Computed values

1. rock-salt MgO, lead-for-magnesium substitution (Pb$_{Mg}$), charge +1, spin 1/2, about Oh symmetry, nucleus: Mg with 6 O at 2.06 to 2.16 Å, 3.06 Å from the atom with the most spin, mean of 12 alike: DFT-HSE06 ²⁵Mg nuclear quadrupole coupling constant 2.36 MHz, asymmetry parameter of the electric-field-gradient (EFG) tensor 0.32, net unpaired spin inside the atomic Voronoi polyhedron -0.002 electrons